When AuPdSn (Pmn21) (fixed AuInSn cell) is calculated with HSE06 hybrid DFT, the theoretical energy band gap is 0.00 eV. When Cd3SnS4 (I-42m) (fixed Cd3SnSe4 cell) is calculated with r2SCAN+SOC, the theoretical energy band gap is 1.47 eV. We ran r2SCAN meta-GGA on Pb3Ge5 (Amm2) (+1.5% biaxial strain in the (010) plane) and found that its theoretical energy band gap is 0.00 eV. We ran SCAN on titanium orthosilicate (F-43m) and found that its theoretical energy band gap is 4.72 eV. When TaNb2P3 (Imm2) is calculated with rev-vdW-DF2, the theoretical energy band gap is 0.00 eV. We ran SCAN+rVV10 on Ag2ZnGeTe4 (I-4) and found that its theoretical energy band gap is 0.19 eV. When Zr2IrCo3 (R-3m) is calculated with HISS, the theoretical energy band gap is 0.00 eV. When Hf3TiRh4As4 (P-43m) is calculated with HSE06 hybrid DFT, the theoretical energy band gap is 1.38 eV.